* PtTa$_2$Se$_6$, Va$_{\mathrm{Ta}}$ (q = 0) center in a sheet, 27-atom supercell: HSE06 hybrid DFT (remark: doubtful) work function 5.3 eV